Calculations on Co on Dy's site in Dy2O3 (Ia-3) (on the 8a site with 6 O neighbours at a mean 2.28 Å) with r2SCAN meta-GGA yield a N_unpaired (excluding 4f, q = +2) of 2, a N_unpaired (excluding 4f, q = +1) of 1, a N_unpaired (excluding 4f, q = 0) of 4, a N_unpaired (excluding 4f, q = -1) of 3 and a N_unpaired (excluding 4f, q = -2) of 2.